tetragonal TaTiC2 (tantalum titanium carbide) (P4/mmm); optB88-vdW; volume 11 Å³ per atom